hexagonal Ga3ZnSc3Ge2 (10-10) in P-62m, 11.8 Å thick film by DFT (LDA) => work function 3.57 eV
monoclinic AlOsO4 in P21/c by DFT-PBEsol => near-Fermi-level density of states (DOS, window half-width ≈ 0.4 eV) 0.530 states/eV per atom, spin polarization around the Fermi energy -17.49 %, largest on-site spin moment 0.461 μ_B
L12 FeNi3 (311), 4.2 Å thick film by DFT-PBEsol => average nearest-neighbor distance ⟨d_NN⟩ 2.330 Å, distance between the top and bottom atomic planes of the slab 3.127 Å, shortest interatomic distance 2.310 Å
Rh2AgZn3 in Cmmm, (010) surface, 19.0 Å film by DFT-PBEsol => near-Fermi-level density of states (DOS, window half-width ≈ 0.2 eV) 0.253 states/eV per atom
rhombohedral Bi2FeMgO6 in R3, substitutional Ca on the Mg site (Ca_Mg), 1 out of 4 by BEEF-vdW (remark: doubtful: it includes the strain energy of another functional's geometry) => ΔE_sub -0.26 eV
tetragonal NiCoZr4 (100) in I422, 12.7 Å thick film by DFT (LDA) => work function 3.18 eV
tetragonal Ag4Lu (110) in I4/m, 9.4 Å thick film by vdW-DF => near-Fermi-level density of states (DOS, window half-width ≈ 0.2 eV) 0.404 states/eV per atom
monoclinic Cd5B3O9F in Cm, neutral vacancy on the Cd sublattice (V_Cd) (next to 6 O), 36-atom host supercell by optB88-vdW => net spin magnetisation per cell 1.999 μ_B, largest on-site spin moment 0.174 μ_B
rhombohedral AlMo2C in R3m, substitutional B on the C site (B_C), 25% B substitution by DFT (LDA) => near-Fermi-level density of states (DOS, window half-width ≈ 0.4 eV) 0.553 states/eV per atom
Mg3Hf2TiN6, (100) film, about 13 Å thick (on the ordered crystal's own axes), with Zn for the outermost Mg by HISS => E_vac − E_CBM 2.60 eV
monoclinic PtHgCl6 in C2/m, atomically thin sheet, 1 layer thick by HSE06+D3 => cleavage energy E_cl 0.18 J m-2
Y2Sc4AsS5 in P1 by DFT-PBEsol => near-Fermi-level density of states (DOS, window half-width ≈ 0.4 eV) 0.463 states/eV per atom, Hill-averaged shear modulus G_H 55.59 GPa, Young's modulus E in the Hill approximation 141.1 GPa, highest phonon frequency at q = 0 for the cell used in the calculation 336.8 cm-1, mixing enthalpy with respect to C2/m Sc6AsS5 and C2/m Y6AsS5 20.98 meV/atom, Hill-averaged Poisson ratio 0.269